We ran DD-r2SCAN on the (Mg<sub>Si</sub>–Ga<sub>Si</sub>) defect complex in 4H-SiC [P6<sub>3</sub>mc] (most stable geometry for each charge state) (remark: the pair may not be bound; not checked against measurements) and found that its charge-state -2 relaxation volume, Fermi level pinned to the valence band edge is 12.4 Å³, its relaxation volume at charge -2, Fermi level at the bottom of the conduction band is 11.5 Å³, its dΔE_f/dε for (001) in-plane biaxial strain (positive in tension), q = -2, ε<sub>F</sub> = 0 at the VBM is -339 meV/%, its strain derivative of the defect formation energy for uniaxial stress along [100] (tensile strain positive), charge state -2, E<sub>F</sub> at the VBM, minimum over defect orientations is -140 meV/% and its formation energy change per unit tensile strain under [100] uniaxial stress, highest value over orientations, q = -2, E<sub>F</sub> at the valence band maximum is -133 meV/%.